Calculations on CsLaS2 (P63/mmc) with HSE06 hybrid DFT (remark: without LO-TO splitting) yield a highest Γ-point phonon frequency of 269 cm-1. With SevenNet-l3i5+D3(BJ) (machine-learned potential), we obtain for SrAl$_{2}$O$_{4}$ (Ama2, #40) (remark: without LO-TO splitting) a highest Γ-point phonon frequency of 903 cm-1. With PET-OMat-S (machine-learned potential), we obtain for Zr$_{6}$HgZn (Pm$\bar{3}$, #200) (remark: without LO-TO splitting) a highest Γ-point phonon frequency of 236 cm-1. With DFT (PBEsol), we obtain for Mn$_{3}$Si (Pm$\bar{3}$m, #221) (remark: without LO-TO splitting) a highest Γ-point phonon frequency of 376 cm-1. With MACE-MPA-0 (machine-learned potential), we obtain for Ba2TaO4 (I4/mmm) (remark: without LO-TO splitting) a highest Γ-point phonon frequency of 464 cm-1. With vdW-DF3-opt2, we obtain for InSeBr (P6$_{3}$mc, #186) (remark: without LO-TO splitting) a highest Γ-point phonon frequency of 209 cm-1. With SevenNet-l3i5 (machine-learned potential), we obtain for NaBe4Sb3 (R-3m) (remark: without LO-TO splitting) a highest Γ-point phonon frequency of 427 cm-1. Calculations on MnZnF4 (Pnc2) with DFT (PBEsol) (remark: not the ground state; without LO-TO splitting) yield a highest Γ-point phonon frequency of 474 cm-1. With PET-OMat-S (machine-learned potential), we obtain for MoMnGaC (P$\bar{3}$m1, #164) (remark: without LO-TO splitting) a highest Γ-point phonon frequency of 623 cm-1. With DFT (PBEsol), we obtain for Ag8Tl (I4/mmm) (remark: without LO-TO splitting) a highest Γ-point phonon frequency of 153 cm-1. Calculations on Ru2PtAl3 (P4/mmm) with DFT (PBEsol) (remark: without LO-TO splitting) yield a highest Γ-point phonon frequency of 357 cm-1. With HSE06 hybrid DFT, we obtain for MnAlB (C2/m, #12) (remark: without LO-TO splitting) a highest Γ-point phonon frequency of 977 cm-1.